Task: estimate the PBEsol result for orthorhombic LaGaO3 [Pnma].
Answer: largest single-atom displacement induced by the self-trapped electron 0.000 Å